Calculated properties

r²SCAN gives TiSnSi₂O₈ in P3m1 (remark: doubtful: it includes the strain energy of another functional's geometry) a mixing energy relative to TiSi₃O₈ and TiSn₃O₈ in the P3m1 structure of -0.933 meV per atom.